Calculated properties

Compound & Space group & Theory & Result \\
\hline
VP$_{2}$S$_{6}$ & R3, no. 146 & r2SCAN+D3(BJ) & formation energy from the elements -0.6 eV per atom \\
HfCrFeAl & F-43m & PBEsol+DMFT & largest long-lived d-shell local moment in the paramagnetic state 2.834 μB; maximum instantaneous local moment of a d shell 3.192 μB \\